First-principles data

S$_{2}$O$_{3}$F$_{2}$ [P$\bar{1}$]
functional: r2SCAN+D4
density: 2.08 g/cm³